Crystal & Symmetry & Functional & Calculated electronic band gap [eV] \\
\hline
Y$_2$Mn$_3$OsSi$_4$ & P$\bar{4}$m2, tetragonal & HSE06 hybrid DFT & 0.00 \\